r2SCAN+rVV10 predicts that GdYAl2O6 (R32) (remark: doubtful: it includes the strain energy of another functional's geometry) has an energy of mixing from YAlO3 and GdAlO3 in the R-3c structure of 1.018 meV/atom.